DFT results

r²SCAN gives LaIr5Pd2Ga9 [I4mm, No. 107] a ρ_calc of 12.11 g/cc, an energy relative to competing phases of 95 meV/atom, a cohesive energy E_c of 4.86 eV atom⁻¹ and a density of states at the Fermi energy of 0.30 per eV per atom.
r²SCAN gives Li2MgH4 [Pbam, No. 55] a theoretical smallest valence-to-conduction band separation at the same k-point of 4.69 eV.
r²SCAN+U predicts that ZnCr2O4 [Fd-3m] has a lowest Γ-point optical phonon frequency across both magnetic orders of 183 cm⁻¹ and a Γ-point spin-phonon shift of 46 cm⁻¹.
vdW-DF-cx gives SnTaS2 [P63/mmc, No. 194] a formation energy from the elements of -0.94 eV atom⁻¹.
r²SCAN predicts that Ba3Te2O9 [P63/mmc, No. 194] has a formation energy from the elements of -2.10 eV atom⁻¹.
r²SCAN gives FeZn2H6 [Fm-3m, No. 225] a theoretical Kane energy E_P of the lowest direct interband transition of 0.01 eV and a theoretical energy of the absorption threshold above the fundamental gap of 0.41 eV.
r²SCAN gives ordered KBr0.5Cl2.5 [P21/c, No. 14] an ion-clamped dielectric constant (r²SCAN) of 3.04.
r²SCAN+rVV10, averaged at 300 K predicts that Cd7In2Te10 [C2] has a ⟨m_h*⟩ of 0.94 m₀.
r²SCAN+rVV10 predicts that cubic perovskite BaMoO3 has a net magnetization of 0.00 μB/atom.
r²SCAN+rVV10 predicts that Rh2IrPt4Cu2 [C2/m] has a net magnetization of 0.00 μB/atom.
r²SCAN+rVV10 gives Hg2BOF3 [P21/m, No. 11] a ρ_calc of 7.22 g/cc, an energy relative to competing phases of -18 meV/atom and a cohesive energy E_c of 3.92 eV atom⁻¹.
r²SCAN gives LiBa2Fe2N3 [C2/c, No. 15] (gap: own, wavelength: 589, thickness: 500) a theoretical energy of the absorption threshold above the fundamental gap of 0.11 eV, a theoretical Kane energy E_P of the lowest direct interband transition of 0.17 eV, an index of refraction at 589 nm of 3.18 and a birefringence (λ = 589 nm) of 0.470.
r²SCAN+rVV10 gives TlNi2Te2 [I4/mmm, No. 139] a largest local moment of 0.48 μB, a saturation magnetisation μ_0M_s of 0.11 T, an abs((N_↑ − N_↓)/(N_↑ + N_↓)) at E_F of 15 % and an energy change from FM to the most stable non-FM ordering of 6 meV per magnetic atom.
r²SCAN predicts that IrAl3 [P63/mmc] has a ρ_ph(300 K) along the best-conducting direction (r2SCAN) of 23.77 uOhm cm.
r²SCAN gives NaSi2BO6 [P1] a static ε_r of 5.0.
HSE predicts that ordered Cs0.25Li0.75Cl [I-4m2, No. 119] has a theoretical band gap E_g of 6.95 eV.
r²SCAN predicts that Na2TiN2 [C2/c, No. 15] has a net magnetization of 0.00 μB/atom.
r²SCAN+rVV10 gives silicon disulfide [P21/c, No. 14] a net magnetization of 0.00 μB/atom.
HSE predicts that K2BrClF2 [Cm, No. 8] has a theoretical smallest valence-to-conduction band separation at the same k-point of 4.43 eV.
HSE predicts that ScAcO3 [R-3c, No. 167] has a theoretical smallest valence-to-conduction band separation at the same k-point of 5.74 eV.
HSE predicts that Na3CoC3O3 [P-62m, No. 189] has a theoretical band gap E_g of 1.46 eV.
HSE06+D3 gives antimonyl chloride [P21/m, No. 11] a theoretical band gap E_g of 3.10 eV.
r²SCAN gives lanthanum diiodide [I4/mmm, No. 139] a smallest principal value of the phonon-limited resistivity tensor at 300 K of 44.84 uOhm cm.
r²SCAN+rVV10 predicts that K5Ti3O6F5 [P21/m, No. 11] has a net magnetization of 0.00 μB/atom.
r²SCAN gives CsPt4Ge4 [I4/m] a net magnetization of 0.00 μB/atom.
HSE06+D3 predicts that BaSi4H2 [P-3m1, No. 164] has a net magnetization of 0.00 μB/atom.
r²SCAN+rVV10 gives Na2InPb [Pmmm, No. 47] a formation energy from the elements of -0.18 eV atom⁻¹.
r²SCAN predicts that ZnAl2As4 [P21, No. 4] has an ion-clamped dielectric constant (r²SCAN) of 9.71.
r²SCAN gives Ti2Al7C [R-3m, No. 166] a planar-surface α_s of 18 %, a plasmonic FOM (−Re ε/Im ε) at 633 nm of 1.14, a 633 nm reflectivity of 82 %, a visible light transmittance of a film 10 nm thick of 10 % and an absolute reflectance anisotropy between polarizations at 633 nm of 15 points.
HSE predicts that SrGeSeS [Cmc21] has a theoretical band gap E_g of 1.90 eV.
Boltzmann equation in r²SCAN gives tristrontium uranate [P21/c, No. 14] (temperature: 300) an average lattice thermal conductivity at 300 K from the Boltzmann transport equation with r2SCAN of 1.49 W/m·K.
r²SCAN+rVV10 gives magnesium orthoborate [R-3c, No. 167] a ρ_calc of 3.15 g/cc, an energy relative to competing phases of 171 meV/atom and a cohesive energy E_c of 5.95 eV atom⁻¹. When Mg3(BO3)2 (kotoite, Pnnm) is measured, the density is 3.1 g/cm³ (natural mineral).